La5As4Sb (space group Immm, #71) was studied in DFT (PBEsol), where its mean density of states in a window of roughly ±0.4 eV centred on EF equals 0.213 states/eV per atom.
A neutral In-on-Ir antisite (9-fold site) in Ir5In2Sn5 (space group I4mm) (36-atom cell) was studied in MS-B86bl, where its mean density of states in a window of roughly ±0.4 eV centred on EF equals 0.374 states/eV per atom.
Within hybrid DFT (HSE06), a neutral Bi-on-Ba antisite in Ba4BiP (space group P4/mmm) (24-atom cell) is found to have a mean density of states in a window of roughly ±0.4 eV centred on EF of 0.416 states/eV per atom.
Within DFT (r2SCAN), a neutral C antisite on the N site (CN) in Ti4NbC3N2 (space group R-3m, #166) (40 atoms/cell) is found to have a mean density of states in a window of roughly ±0.4 eV centred on EF of 0.287 states/eV per atom.